Relaxed structures from a DFT study of MoCl5 adsorbed on fluorinated β-Ga2O3(010), with 2.9 terminal F and 8.7 bridging F per nm²

They can include metastable forms and reference structures, such as a clean host or a free molecule. Learned potentials proposed many of the starting structures, and made any amorphous part.

A slab (Cl5F32Ga48MoO56, net moment 1 μB), relaxed in r2SCAN+rVV10 with the first 48 atoms held:
142
Lattice="11.595 0 0 -2.9132 11.8541 0 0 0 31" pbc="T T F"
F 0.421 1.846 5.002
F 6.207 1.847 5.006
F 2.45 10.017 5.001
F 8.243 10.016 5
F 1.438 5.93 5.186
F 7.235 5.929 5.186
F 4.337 5.929 5.371
F 10.134 5.93 5.371
Ga 0.072 5.023 6.224
Ga 5.868 5.022 6.224
Ga 2.802 6.839 6.224
Ga 8.6 6.838 6.224
F 1.545 0.019 6.572
F 7.342 0.02 6.572
Ga 1.179 1.976 6.566
Ga 6.975 1.976 6.567
O 1.456 3.825 6.609
F 4.438 3.794 6.647
O 7.253 3.825 6.608
F 10.237 3.793 6.646
O 1.418 8.035 6.608
O 7.216 8.034 6.609
F -1.565 8.067 6.646
F 4.232 8.066 6.645
Ga 1.692 9.885 6.566
Ga 7.489 9.884 6.566
F 1.327 11.842 6.574
F 7.125 11.844 6.573
O 0.003 5.939 7.832
O 2.871 5.923 7.832
O 5.801 5.938 7.832
O 8.669 5.922 7.832
O 2.711 2.022 7.922
O 8.508 2.022 7.923
Ga 2.882 4.02 7.894
Ga 8.68 4.019 7.893
Ga -0.009 7.841 7.893
Ga 5.79 7.84 7.894
O 0.161 9.838 7.921
O 5.959 9.839 7.92
Ga 4.268 1.071 8.055
Ga 10.066 1.071 8.054
O 0.104 1.823 8.086
O 5.9 1.823 8.087
O 2.77 10.037 8.085
O 8.567 10.038 8.085
Ga -1.396 10.79 8.053
Ga 4.402 10.79 8.053
Ga 5.765 4.841 9.308
Ga -0.04 4.852 9.322
Ga 2.907 7.016 9.319
Ga 8.705 7.011 9.322
O 4.156 3.969 9.372
O 9.955 3.964 9.373
O -1.285 7.891 9.376
O 4.514 7.894 9.381
O 7.334 3.838 9.468
O 1.537 3.856 9.467
O 1.337 8.017 9.468
O 7.131 8.012 9.474
O 4.261 0.062 9.586
O 10.065 0.054 9.583
Ga 7.146 1.841 9.565
Ga 1.342 1.858 9.559
Ga 1.54 10.007 9.565
Ga 7.331 10 9.565
O -1.395 11.8 9.586
O 4.408 11.781 9.609
O 5.858 5.868 10.845
Ga 2.972 4.088 10.882
Ga 8.783 4.058 10.893
O 0.072 5.88 10.858
O 2.821 6.008 10.869
O 8.61 5.978 10.854
Ga -0.107 7.792 10.892
Ga 5.683 7.781 10.897
O 2.784 2.092 10.977
O 8.592 2.065 10.982
O 0.082 9.777 10.98
O 5.879 9.768 11.007
Ga 4.359 1.092 11.122
Ga 10.167 1.075 11.124
O 5.982 1.938 11.084
O 0.167 1.973 11.073
O 2.705 9.903 11.085
O 8.502 9.895 11.083
Ga -1.489 10.781 11.129
Ga 4.309 10.787 11.186
O 4.21 4.105 12.346
Ga 5.863 4.796 12.333
O 10.029 4.128 12.367
Ga 0.063 4.879 12.397
Ga 2.826 7.023 12.399
Ga 8.637 6.97 12.391
O -1.337 7.736 12.379
O 4.48 7.731 12.433
O 1.617 3.927 12.523
O 7.437 3.896 12.496
O 7.087 7.932 12.525
O 1.262 7.956 12.53
O 1.445 0.021 12.614
O 4.289 0.017 12.609
Ga 1.444 1.922 12.55
Ga 7.244 1.88 12.586
Ga 1.423 9.972 12.563
Ga 7.226 9.95 12.567
O 7.216 11.848 12.616
O 4.346 11.829 12.721
F 5.672 2.207 13.746
O 8.679 2.118 13.839
F -0.106 2.158 13.803
F 5.905 5.877 13.802
F 2.947 9.739 13.779
F 8.778 9.715 13.815
O -0.011 9.763 13.834
O 2.849 2.134 13.854
Ga 3.145 3.973 13.871
Ga 8.95 3.956 13.88
F 0.108 5.946 13.887
F 2.803 5.936 13.881
F 8.579 5.914 13.89
Ga -0.248 7.914 13.888
Ga 5.655 7.864 13.882
O 5.819 9.709 13.876
Ga 4.223 0.942 14.219
Ga 10.073 0.924 14.218
Ga -1.395 10.96 14.224
Ga 4.416 10.899 14.369
F 0.009 0.013 15.077
F 5.636 0.128 15.086
F 2.824 0.023 15.264
F 8.803 0.029 15.27
F 3.872 4.144 15.453
F 9.687 4.102 15.457
F -0.926 7.763 15.492
Cl 5.518 7.317 16.044
F 4.129 10.208 16.088
Cl 2.375 7.933 16.382
Mo 4.057 8.819 17.61
Cl 6.074 9.675 18.111
Cl 2.815 10.22 18.831
Cl 4.08 7.194 19.154

A slab (Cl5F32Ga48MoO56, net moment 1 μB), relaxed in r2SCAN+rVV10 with the first 48 atoms held:
142
Lattice="11.595 0 0 -2.9132 11.8541 0 0 0 31" pbc="T T F"
F 0.421 1.846 5.002
F 6.207 1.847 5.006
F 2.45 10.017 5.001
F 8.243 10.016 5
F 1.438 5.93 5.186
F 7.235 5.929 5.186
F 4.337 5.929 5.371
F 10.134 5.93 5.371
Ga 0.072 5.023 6.224
Ga 5.868 5.022 6.224
Ga 2.802 6.839 6.224
Ga 8.6 6.838 6.224
F 1.545 0.019 6.572
F 7.342 0.02 6.572
Ga 1.179 1.976 6.566
Ga 6.975 1.976 6.567
O 1.456 3.825 6.609
F 4.438 3.794 6.647
O 7.253 3.825 6.608
F 10.237 3.793 6.646
O 1.418 8.035 6.608
O 7.216 8.034 6.609
F -1.565 8.067 6.646
F 4.232 8.066 6.645
Ga 1.692 9.885 6.566
Ga 7.489 9.884 6.566
F 1.327 11.842 6.574
F 7.125 11.844 6.573
O 0.003 5.939 7.832
O 2.871 5.923 7.832
O 5.801 5.938 7.832
O 8.669 5.922 7.832
O 2.711 2.022 7.922
O 8.508 2.022 7.923
Ga 2.882 4.02 7.894
Ga 8.68 4.019 7.893
Ga -0.009 7.841 7.893
Ga 5.79 7.84 7.894
O 0.161 9.838 7.921
O 5.959 9.839 7.92
Ga 4.268 1.071 8.055
Ga 10.066 1.071 8.054
O 0.104 1.823 8.086
O 5.9 1.823 8.087
O 2.77 10.037 8.085
O 8.567 10.038 8.085
Ga -1.396 10.79 8.053
Ga 4.402 10.79 8.053
Ga 5.763 4.844 9.316
Ga -0.034 4.853 9.324
Ga 2.913 7.012 9.321
Ga 8.703 7.009 9.324
O 4.157 3.968 9.374
O 9.955 3.975 9.38
O -1.283 7.883 9.383
O 4.515 7.897 9.374
O 1.535 3.847 9.469
O 7.34 3.852 9.468
O 1.335 8.004 9.468
O 7.136 8.018 9.47
O 4.264 0.058 9.585
O 10.068 0.072 9.607
Ga 1.331 1.856 9.566
Ga 7.146 1.861 9.557
Ga 1.528 9.998 9.553
Ga 7.333 10.013 9.568
O -1.391 11.799 9.586
O 4.411 11.803 9.581
O 5.857 5.878 10.849
Ga 2.975 4.074 10.887
Ga 8.788 4.08 10.9
O 0.06 5.856 10.877
O 2.809 5.986 10.86
O 8.606 5.998 10.873
Ga -0.107 7.77 10.899
Ga 5.694 7.792 10.89
O 2.787 2.085 10.978
O 8.593 2.084 10.985
O 0.086 9.764 10.967
O 5.89 9.782 10.987
Ga 4.365 1.091 11.118
O 0.163 1.97 11.089
O 5.971 1.967 11.068
O 2.712 9.89 11.063
O 8.501 9.909 11.089
Ga -1.48 10.775 11.127
Ga 4.314 10.775 11.114
Ga 10.16 1.071 11.179
O 4.211 4.109 12.365
O 9.967 4.156 12.423
Ga 0.033 4.834 12.411
Ga 5.833 4.869 12.377
Ga 2.825 6.987 12.396
Ga 8.628 7.008 12.406
O -1.318 7.72 12.411
O 4.457 7.738 12.368
Ga 7.253 1.904 12.543
O 1.61 3.908 12.535
O 7.385 3.917 12.499
O 7.066 7.947 12.531
O 1.279 7.953 12.525
Ga 1.439 9.956 12.529
O 1.477 0.009 12.61
O 4.342 -0.001 12.602
O 7.257 0.007 12.604
Ga 1.452 1.906 12.561
Ga 7.235 9.968 12.583
O 10.14 0.017 12.703
F -0.059 2.133 13.821
O 2.885 2.102 13.84
F 5.7 2.136 13.79
O 8.704 2.127 13.808
F 2.983 9.707 13.801
O 5.796 9.739 13.835
F 8.8 9.681 13.79
O 0.01 9.767 13.786
Ga 3.137 3.951 13.884
Ga 8.79 3.983 13.906
F 0.157 5.944 13.865
F 2.814 5.918 13.886
F 5.891 5.931 13.869
F 8.585 5.947 13.926
Ga -0.197 7.91 13.9
Ga 5.543 7.895 13.88
Ga 4.267 0.903 14.216
Ga -1.364 10.941 14.217
Ga 4.401 10.933 14.202
Ga 10.073 0.961 14.342
F -2.828 11.785 15.092
F 2.858 11.851 15.068
F 10.158 4.302 15.245
F 5.681 11.833 15.249
F 0.016 11.842 15.262
F 3.854 4.085 15.473
F 4.856 7.743 15.478
Cl 7.421 3.848 15.927
Cl -0.763 7.829 15.963
Cl 10.186 1.853 16.671
F 9.03 5.845 17.137
Mo 9.5 4.093 17.174
Cl -0.062 4.646 17.968
Cl 8.636 3.371 19.093
